Task: estimate the DD-PBE0 on HSE06 geometries result for a pair made of a Sn-on-In substitution and a vacant Ga site in ZnGaInO4 [#10] (Ga/Zn row ordering, q = -1, S = 1/2, In site (6 × O, mean distance 2.19 Å), ~C1 symmetry).
Answer: net spin on all the Ga atoms -0.01 electrons, net spin on all the In atoms 0.00 electrons, net spin on all the O atoms 0.99 electrons, net spin on all the Sn atoms 0.00 electrons and net spin on all the Zn atoms 0.01 electrons